1. amorphous InGaZnO4 (cooled at 3 K/ps), Ga atom (bonded to 5 O; to 4 O without the defect; 3.67 Å from the defect) at an O vacancy (charge 0; the missing O was bonded to 2 In and 1 Zn; nearest metals In at 1.8 Å, In at 1.9 Å, Zn at 2.0 Å, Ga at 3.0 Å and Zn at 3.4 Å): r²SCAN (remark: such values missed their lab check; a learned potential made the glass) quadrupole coupling C_Q of ⁷¹Ga -15.2 MHz, field-gradient asymmetry η 0.72